Calculated properties

compound	symmetry	system	method	remark	result	experiment
MoAl	Fd-3m	Ge substituting for Al, 1 in 16	HSEsol	doubtful: the average over energy may be far from the value at the Fermi level itself, and can even change the other way	electronic DOS in a window of about ±0.4 eV centered on the Fermi energy 0.241 states/eV per atom	-
triclinic CuZn$_{3}$InS$_{5}$	P1	Ga at the In position (Ga$_{\mathrm{In}}$) (site 1 of 2), 1 in every 4 substituted	PET-OMat-S (machine-learned potential)	-	substitution energy E$_{sub}$ -0.28 eV	-
UGa3	Pm-3m	-	PBEsol	-	electronic DOS in a window of about ±0.4 eV centered on the Fermi energy 1.256 states/eV per atom; largest single-site spin moment (m$_{max}$) 1.905 μB	ordered moment 0.72 μB (Cu3Au type, for U, 4.2 K, neutron diffraction)
monoclinic SrFeO$_{2}$Cl (100)	C2/m	9.5-Å-thick slab	r2SCAN	not the ground state	surface energy γ 0.72 J/m²	-
orthorhombic WMo$_{3}$Cu$_{2}$Al$_{10}$	Cmmm	neutral W-on-Mo antisite (W$_{\mathrm{Mo}}$) (next to 12 Al), 32-atom simulation cell, with respect to the elemental phases	rev-vdW-DF2	doubtful: it includes the strain energy of another functional's geometry	energy of formation 0.63 eV	-
BaCa3Pd	-	(10-10) film, about 14 Å thick (on the ordered crystal's own axes), with Eu for the outermost Ba	PBEsol	-	⟨d$_{NN}$⟩ 3.034 Å; vertical distance between the top and bottom atoms 11.07 Å; distance from a substituted site to the nearest host atom in the film 3.780 Å	-
tetragonal Sc$_{6}$C$_{2}$Bi$_{3}$ (101)	I4/mmm	8.7-Å-thick slab	PBEsol	-	workfunction 3.31 eV	-
hexagonal ordered Mg$_{0.5}$Zn$_{0.5}$O	P6$_{3}$mc	neutral Cu interstitial (Cu$_{\mathrm{i}}$), 32-atom simulation cell, with respect to the elemental phases	SCAN	doubtful: it includes the strain energy of another functional's geometry	energy of formation 4.28 eV	-
Sr3BSbO3	P63/mmc	P substituting for Sb, 1 in 6	PBEsol	-	substitution energy E$_{sub}$ 0.19 eV	-
trigonal Ni$_{7}$Ag$_{2}$	P$\bar{3}$1m	neutral Ni-on-Ag antisite (Ni$_{\mathrm{Ag}}$), cell size N$_{atoms}$ = 27	BEEF-vdW	-	electronic DOS in a window of about ±0.4 eV centered on the Fermi energy 1.505 states/eV per atom; spin polarization near E$_{F}$ -68.53 %; total magnetic moment per cell 12.57 μB; largest single-site spin moment (m$_{max}$) 0.643 μB	-
CeCo3B2	P6/mmm	Co-site Ni, 1 of 18 replaced	r2SCAN+rVV10+SOC	-	electronic DOS in a window of about ±0.4 eV centered on the Fermi energy 0.699 states/eV per atom	-
hexagonal LaPd$_{2}$Ga (10$\bar{1}$0)	P6$_{3}$/mmc	11.4-Å-thick slab	r2SCAN	-	surface energy γ 1.43 J/m²	-
rhombohedral Pt$_{2}$NiSi$_{4}$ (11$\bar{2}$0)	R$\bar{3}$m	9.4-Å-thick slab	PBEsol	-	surface energy γ 1.48 J/m²	-
Cs2La2SnPbF12	P3	-	PBEsol	-	CBM effective mass 0.85 m_e	-
monoclinic TiTa$_{2}$VSi$_{8}$	C2	neutral Si-site vacancy (v$_{\mathrm{Si}}$) (next to 2 Si, 2 Ti and 2 V), 36-atom simulation cell, with respect to the elemental phases	r2SCAN	-	energy of formation -1.01 eV	-
hexagonal HfAuIn	P$\bar{6}$m2	Mg at the In position (Mg$_{\mathrm{In}}$), 1 in every 12 substituted	r2SCAN	doubtful: the cells may differ in a second way, such as a distortion that only some of them made, so their differences needn't come from the stated change	substitution energy E$_{sub}$ 0.12 eV	-
monoclinic CoCu$_{2}$Al$_{8}$	C2/m	-	SevenNet-l3i5 (machine-learned potential)	-	K$_{0}$ 100 GPa	-
orthorhombic BaPtGaSnGe	Aem2	-	r2SCAN	-	Debye temperature (elastic) 247.2 K	-
orthorhombic Mg$_{2}$Rh (110)	Cmcm	12.4-Å-thick slab	HSE06	-	electronic DOS in a window of about ±0.2 eV centered on the Fermi energy 0.278 states/eV per atom	-
monoclinic ScGe$_{2}$Sb$_{3}$Te$_{8}$	Cm	2D sheet, layer number N = 1	SG4	doubtful: it includes the strain energy of another functional's geometry	enthalpy of formation -0.12 eV/atom	-
monoclinic KCl$_{2}$ (001)	C2/m	8.8-Å-thick slab	LDA	-	EA 4.53 eV	-
Ti4MoBi	C2/m	(110) surface, 12.9 Å film	PBEsol	-	electronic DOS in a window of about ±0.2 eV centered on the Fermi energy 0.945 states/eV per atom	-
MgMnIn4Se8	R3m	-	HSE06	-	largest single-site spin moment (m$_{max}$) 4.452 μB	-
BeZnSn2As4	I-4	(100) surface, 8.6 Å film	HISS+SOC	-	IP 5.24 eV	-